Calculated properties

Formula; Space group; System; Theory; Remark; Result
amorphous silicon oxycarbide with 9% C and no H (modelled as Si42C10O64); -; one HCl molecule; transition-state theory on r²SCAN on r²SCAN+rVV10 geometries; "not checked against measurements; the glass is a bond-switching model; may hold only below about 10^4 Pa; for the intact gas, which may also react with the glass; uncertain by an order of magnitude or more; a real film may be far more permeable; in some cells the top is approximate, as no saddle converged"; log10 of the permeability coefficient in mol/(m·s·Pa) at infinite dilution and 25 °C, median over 5 simulation cells -32.3
Pt/1T-HfSe2 monolayer with one upper-face Se monovacancy (one Pt atom, no substrate); -; adsorption from the upper side, 47 sheet atoms per supercell; HSE06+rVV10 on r²SCAN+rVV10 geometries; -; "absolute HOMO level on the vacuum scale, atom side -6.21 eV; LUMO energy relative to the vacuum level on the atom's side -4.72 eV"
α-Al2O3; R-3c; Mn on Al's site; HSE06; "less sure for a partly filled d or f shell; the host's gap may be too narrow; this method missed its lab check"; "(0/+) thermodynamic transition level above the valence band edge 2.68 eV; (0/+) thermodynamic transition level below the conduction band edge 5.43 eV; (−/0) thermodynamic transition level above the valence band edge 3.86 eV; (−/0) thermodynamic transition level below the conduction band edge 4.25 eV"
gas-phase ion-pair formation e⁻ + GeH3(SMe) → GeH2(SMe)⁺ + H⁻ + e⁻; -; -; r²SCAN-D4//ωB97X-D3(BJ); not checked against measurements; thermochemical onset at 0 K 9.70 eV
a-In–Ga–Zn–O with cation ratio In:Ga:Zn = 2:2:1; -; "O atom (bonded to 2 In and 1 Ga; to 2 In and 2 Ga without the defect; 3.89 Å from the defect) at interstitial H (charge +1; as a hydroxyl; nearest metals Zn at 2.4 Å, In at 2.6 Å, In at 2.7 Å, Zn at 2.8 Å and Ga at 2.9 Å)"; LAK on r²SCAN geometries; "such values missed their lab check; a learned potential made the glass"; ¹⁷O C_Q 3.44 MHz
amorphous SiO2 network averaging 1/6 OH group per Si atom (model stoichiometry Si36O75H6); -; reaction Si-OH + HF → Si-F + H2O of one molecule with one Si-OH bond, at one 1.6 Å bond selected for low product energy, attacked Si coordinated by 4 O, leaving O by 1 H and 1 Si, Si–O–H angle 118°; r²SCAN on r²SCAN+rVV10 geometries; "barely checked against measurements; the glass is a bond-switching model; probably about 0.2 eV too low, to judge by coupled cluster on molecules; the highest of 2 saddles"; "barrier height ΔE‡ relative to the infinitely separated molecule and glass 0.87 eV; barrier to reaction from the molecule's energetically most favourable state beside the bond 1.07 eV"
polar orthorhombic (Pca21) HfO2 with Ti on 6.25% of the cation sites; -; (111) film at 0% biaxial strain, one quasi-random Hf30Ti2O64 cell, uniform polarization reversal through the tetragonal structure; PBEsol; "the same calculation in r2SCAN+rVV10 missed its lab check; the tetragonal structure is distorted; real films switch at far lower fields"; "intrinsic coercive field from the maximum slope of the switching path, forward 16.3 MV/cm; intrinsic Ec from the steepest slope of the path (backward) 19.2 MV/cm"
formation of the In(OH)2⁺/F⁻ ion pair in electron collisions with free InF(OH)2 molecules; -; -; PBE0-D3(BJ)//ωB97X-D3(BJ); not checked against measurements; thermochemical onset at 0 K 8.91 eV
a-InGaZnO4 (cooling rate 3 K/ps); -; "O atom (of a hydroxyl; neighbours Ga at 1.87 Å (which has 4 O), Zn at 2.00 Å (4 O); H at 0.989 Å; 0.99 Å from the defect) at interstitial H (charge +1; as a hydroxyl; nearest metals Ga at 2.3 Å, Zn at 2.4 Å, Zn at 2.5 Å, Ga at 2.6 Å and Zn at 3.2 Å)"; LAK on r²SCAN geometries; "such values missed their lab check; a learned potential made the glass"; "¹⁷O C_Q 6.12 MHz; EFG asymmetry parameter η 0.62"
pristine Ru(0001); -; S atom (bonded to 2 O, and to Ru of the surface) of intact adsorbed SO2, adsorbate coverage of 0.99 per nm²; r²SCAN ΔSCF on r²SCAN+rVV10 geometries; not checked against measurements; "EB(S 2p3/2) + Φ(adsorbate-free surface) − EB(S 2p3/2 of S bonded to 2 O in gas-phase SO2) -5.43 eV; initial-state S 2p3/2 binding energy shift (vs. S bound to 2 O in gaseous SO2, work function of the adsorbate-free surface added) -1.07 eV; S 2p3/2 binding-energy shift due to final-state effects, relative to sulfur bonded to 2 oxygen atoms in gaseous SO2, after adding the work function of the surface without adsorbates -4.36 eV"
otherwise pristine Si(001)-2×1 surface except for one Ge atom located just underneath the site; -; "reaction SiH3* → SiH2* + H* (decomposition of an adsorbed fragment; the group's H moves to a surface Si atom that is three or more bonds from its site, and its Si atom bonds to a surface Si atom that is bonded to its site) at the two atoms of one dimer (Si-SiH3 and Si-H), in-plane supercell area 2.36 nm²"; RPBE//r²SCAN+rVV10; "not checked against measurements; a bare dimer is flat rather than buckled in some state; other bonds change too; the product isn't quite the equation's"; reaction energy, E(products) − E(reactants) 1.03 eV
amorphous HfO2 with 6.7 OH per 100 Å² of surface; -; "dimethylbis(methylcyclopentadienyl)hafnium adsorbed on a full inhibitor layer of (dimethylamino)trimethylsilane (bound by SiMe3(NMe2) + H* → SiC3H9* + C2H7N; 2.5 per nm²), 1.19 nm² supercell, gas pressure 10 Pa"; transition-state theory on rev-vdW-DF2//r²SCAN+rVV10; "not checked against measurements; one patch of a glass that a learned potential made; with estimated vibrations"; log10(θ) at adsorption-desorption equilibrium for the intact molecule, 250 °C, reactions ignored -9.1
an O vacancy with added NH near the interface of amorphous SiO2 on amorphous InGaZnO4 (model 2); -; 0.4 Å into the amorphous SiO2 from interface 1; HISS; "one site in one model; includes a wider rearrangement of the stack; not checked against measurements"; "passivation reaction energy, atom exchange with N2 and H2 molecules, negative for an exothermic reaction, with the Fermi level at mid-gap of amorphous InGaZnO4 -1.04 eV; energy of the passivation reaction with NH3 that releases H2 (negative = exothermic), EF at midgap of amorphous InGaZnO4 0.19 eV"
β-ZrF4(100) surface; -; reaction Zr(OCH3)2* + F* + Si(CH3)3(OCH3)(g) → Zr(OCH3)3* + SiF(CH3)3(g) at a top Zr atom (originally bonded to 6 F), 1.54 nm² slab cell; ωB97M-V//r²SCAN+rVV10; "not checked against measurements; a state may be metastable"; reaction energy of the ligand uptake step -0.07 eV
diamond-cubic Ge; Fd-3m; vacancy of Ge, at the measured lattice, charge -1, spin 1/2, about Cs symmetry, nucleus: Ge with 4 Ge at 2.46 to 2.53 Å, 5.75 Å from the atom with the most spin; HSE06; "probably depends on the cell's size; sensitive to the k-mesh; the isotropic part lacks core polarization"; "principal HFCC A(⁷³Ge), smallest in magnitude -15.0 MHz; ⁷³Ge principal hyperfine coupling constant of intermediate magnitude -15.1 MHz; germanium-73 hyperfine interaction along the principal axis of strongest coupling -21.0 MHz"
P42/nmc tetragonal Hf0.5Zr0.5O2 containing 6.25% carbon on the metal sites; -; stress-free, Hf15Zr15C2O64 SQS supercell, one configuration; LDA; "not checked against measurements; the tetragonal cell is distorted, and is tetragonal only on average"; "shortest cell edge in the pseudocubic setting 5.036 angstrom; pseudocubic lattice parameter bpc, with apc ≤ bpc ≤ cpc 5.039 angstrom; max(apc, bpc, cpc) 5.120 angstrom"
β-Si3N4(0001) covered with NH2 (6.0 nm⁻²) and NH (6.0 nm⁻²); -; band of the symmetric N-H stretch of NH2 bonded to Hf (one mode per cell) at the reacting site after the step N-HfCl3* + NH3 → N-HfCl2(NH2)* + HCl (earlier: HfCl4 binds at N-H and loses Cl as HCl), 1.5 nm² per periodic cell; PBEsol; the product may have lower forms; d_avg of the bonds involved in the stretching mode 1.028 angstrom
AlH(N(CH3)3) on the (110) surface of molybdenum; -; -; rev-vdW-DF2; -; "d(Al_ads–Mo_surf), shortest 2.53 angstrom; d(H_ads–Mo_surf), shortest 1.85 angstrom; aluminum–nitrogen bond length in the adsorbate 2.02 angstrom; carbon–nitrogen bond length in the adsorbate 1.49 angstrom; aluminum–hydrogen bond length in the adsorbate 1.79 angstrom"
Y-doped m-Hf0.5Zr0.5O2 (P21/c), 6.25 cat% Y, with 1.56% compensating O vacancies; -; stress-free, Hf15Zr15Y2O63 SQS supercell, one configuration; LDA; not checked against measurements; average high-frequency dielectric constant ε∞ 5.04
4H-silicon carbide; -; defect pair of fluorine on the carbon site and a silicon monovacancy, 4H polytype, charge +1, spin 1, on the hexagonal site of Si and the quasi-cubic site of C, about Cs symmetry, nucleus: Si with 4 C at 1.83 to 1.90 Å, 1.83 Å from the atom with the most spin, mean of 2 alike, the higher in isotropic coupling's size of 2 such; HSE06; -; "integrated spin magnetization in the atom's Voronoi volume 0.010 electrons; l = 0 projected spin population in the atom's PAW sphere -0.002 electrons; Np↑ − Np↓ in the atom's PAW sphere -0.004 electrons; integrated d spin density inside the atomic PAW sphere 0.009 electrons"
gaseous Si(allyl)(OMe)3; -; name: (allyl)trimethoxysilane; ωB97M-V without VV10//ωB97X-D3(BJ); not checked against measurements; mean static electronic polarizability ⟨α⟩ 16.3 Å3
isolated neutral Ag–Pt diatomic system; -; lowest state found, E(AB) − E(A) − E(B); scalar-relativistic r²SCAN; not checked against measurements; "pair potential V(r) at r = 0.9 Å 446.8 eV; pair potential V(r) at r = 1 Å 278.3 eV"
bulk crystalline CuCl2; C2/m; etch reaction CuCl2(s) + 2 CO(g) → CuCl2(CO)2(g); r²SCAN+rVV10; -; overall reaction energy per removed atom 0.74 eV
7 at.% F-doped silica glass (SiOF) modeled as Si36F8O68; -; one H2O molecule, most stable location in one simulation box, center-to-nearest-atom distance in undisturbed glass: 2.64 Å, shortest contact: H···O 1.91 Å; rev-vdW-DF2 on r²SCAN+rVV10 geometries; "not checked against measurements; the glass is a bond-switching model"; binding energy of the dissolved species in the host (free gas as zero, negative if bound) -0.40 eV